DFT results

When the complex formed by substitutional S on the O site and an O vacancy in β-gallium sesquioxide (on the O site with 3 Ga neighbours at a mean 1.91 Å and the O site with 3 Ga neighbours at a mean 1.91 Å, net spin 0 μB at charge +2 and 1 μB at charge +1, in a metastable form at charge +2) is calculated with HSE06 + one-dimensional multiphonon theory (remark: one charge is never the lowest (negative U); one vibration describes it poorly; from an extrapolated curve; near or past the s-wave limit, so it only shows fast capture; such values missed their lab check badly, and real capture can be far faster), the σn(T = 300 K) for direct multiphonon capture of an electron at a defect of charge +2 is 1.7e-13 cm², the σn(T = 450 K) for direct multiphonon capture of an electron at a defect of charge +2 is 2.8e-13 cm², the nonradiative electron capture coefficient at 300 K, direct multiphonon emission, for a center initially in charge state +2 is 3.7e-06 cm³/s and the Ea of the electron capture cross section around 300 K, defect initially in charge state +2 is 0.04 eV. We ran r²SCAN + one-dimensional multiphonon theory with HSE06 coupling on F on O's site next to a vacancy of O in α-Al2O3 (space group R-3c) (net spin 0 μB at charge +3 and 1 μB at charge +2, in a metastable form at charge +2) (remark: the pair isn't bound at some charges; from an extrapolated curve; other routes probably dominate; such values missed their lab check badly, and real capture can be far faster) and found that its σn(T = 300 K) for direct multiphonon capture of an electron at a defect of charge +3 is 2.6e-21 cm². We ran DD-r²SCAN + one-dimensional multiphonon theory with HSE06 coupling on the complex formed by a Si-on-C antisite defect and a F interstitial defect in 4H-carborundum (space group P6_3mc, no. 186) (on the hexagonal site of C, net spin 1 μB at charge 0 and 0 μB at charge -1) (remark: one charge is never the lowest (negative U); from an extrapolated curve; other routes probably dominate; such values missed their lab check badly, and real capture can be far faster) and found that its hole capture cross-section σp at 300 K via direct multiphonon emission, defect charge q = -1 before capture is 1.9e-15 cm². We ran r²SCAN + one-dimensional multiphonon theory with HSE06 coupling on substitutional vanadium on the La site in A-type lanthanum sesquioxide (net spin 0 μB at charge +2 and 1 μB at charge +1) (remark: the host also self-traps holes; such values missed their lab check badly, and real capture can be far faster) and found that its hole capture cross-section σp at 300 K via direct multiphonon emission, defect charge q = +1 before capture is 5.3e-19 cm². We ran HSE06 + one-dimensional multiphonon theory on the complex formed by substitutional Sn and substitutional Te in diamond cubic elemental silicon (net spin 1 μB at charge +1 and 0 μB at charge 0) (remark: depends on the cell's size; other routes probably dominate; such values missed their lab check badly, and real capture can be far faster) and found that its σn(T = 300 K) for direct multiphonon capture of an electron at a defect of charge +1 is 3.9e-15 cm², its σn(T = 150 K) for direct multiphonon capture of an electron at a defect of charge +1 is 3.7e-15 cm², its σn(T = 450 K) for direct multiphonon capture of an electron at a defect of charge +1 is 4.6e-15 cm², its nonradiative electron capture coefficient at 300 K, direct multiphonon emission, for a center initially in charge state +1 is 8e-08 cm³/s and its Ea of the electron capture cross section around 300 K, defect initially in charge state +1 is 0.01 eV. When the complex formed by substitutional Sn on the In site and an In vacancy in bixbyite diindium trioxide (on the In site with 6 O neighbours at a mean 2.18 Å and the In site with 6 O neighbours at a mean 2.19 Å, net spin 1 μB at charge +1 and 0 μB at charge 0) is calculated with r²SCAN + one-dimensional multiphonon theory with HSE06 coupling (remark: one charge is never the lowest (negative U); a lower electronic state was found; other routes probably dominate; such values missed their lab check badly, and real capture can be far faster), the σn(T = 300 K) for direct multiphonon capture of an electron at a defect of charge +1 is 2.2e-18 cm². We ran HISS + one-dimensional multiphonon theory with HSE06 coupling on Li on Ga's site next to Zn on Ga's site in wurtzite GaN (space group P63mc) (net spin 2 μB at charge +1 and 1 μB at charge 0) (remark: such values missed their lab check badly, and real capture can be far faster) and found that its hole capture cross-section σp at 300 K via direct multiphonon emission, defect charge q = 0 before capture is 1e-15 cm². We ran HSE06 + one-dimensional multiphonon theory on the complex formed by substitutional N on the O site and a Zn vacancy in indium gallium zinc oxide (InGaZnO4) (space group P2/m, no. 10) (with its cations ordered, on the O site with 2 Ga + 2 Zn neighbours at a mean 1.99 Å, net spin 1 μB at charge +2 and 2 μB at charge +1, in a metastable form at charge +2) (remark: the same atoms are lower as another defect; the carrier changes its orbital on the way; other routes probably dominate; such values missed their lab check badly, and real capture can be far faster) and found that its σn(T = 300 K) for direct multiphonon capture of an electron at a defect of charge +2 is 1e-15 cm², its σn(T = 150 K) for direct multiphonon capture of an electron at a defect of charge +2 is 2.5e-15 cm², its σn(T = 450 K) for direct multiphonon capture of an electron at a defect of charge +2 is 5.7e-16 cm², its nonradiative electron capture coefficient at 300 K, direct multiphonon emission, for a center initially in charge state +2 is 2.3e-08 cm³/s and its Ea of the electron capture cross section around 300 K, defect initially in charge state +2 is -0.04 eV. When the complex formed by substitutional Ca on the Hf site and an O vacancy in monoclinic hafnium(IV) oxide (on the O site with 3 Hf neighbours at a mean 2.08 Å, net spin 0 μB at charge 0 and 1 μB at charge -1, in a metastable form at charge -1) is calculated with DD-r²SCAN + one-dimensional multiphonon theory with HSE06 coupling (remark: from an extrapolated curve; such values missed their lab check badly, and real capture can be far faster), the σn(T = 300 K) for direct multiphonon capture of an electron at a defect of charge 0 is 4.3e-15 cm². When the complex formed by substitutional Sc on the Hf site and a H interstitial defect in hafnium zirconate (HfZrO4) (space group Pc, no. 7) (net spin 0 μB at charge 0 and 1 μB at charge -1) is calculated with HSE06 + one-dimensional multiphonon theory (remark: one charge is never the lowest (negative U); from an extrapolated curve; such values missed their lab check badly, and real capture can be far faster), the σn(T = 300 K) for direct multiphonon capture of an electron at a defect of charge 0 is 3.4e-16 cm², the σn(T = 150 K) for direct multiphonon capture of an electron at a defect of charge 0 is 9e-17 cm², the σn(T = 450 K) for direct multiphonon capture of an electron at a defect of charge 0 is 7.8e-16 cm², the nonradiative electron capture coefficient at 300 K, direct multiphonon emission, for a center initially in charge state 0 is 2.9e-09 cm³/s and the Ea of the electron capture cross section around 300 K, defect initially in charge state 0 is 0.06 eV. We ran r²SCAN + one-dimensional multiphonon theory with HSE06 coupling on substitutional Sb on the In site in cubic indium monophosphide (space group F-43m, no. 216) (net spin 0 μB at charge +2 and 1 μB at charge +1) (remark: from an extrapolated curve; such values missed their lab check badly, and real capture can be far faster) and found that its σn(T = 300 K) for direct multiphonon capture of an electron at a defect of charge +2 is 2.4e-13 cm².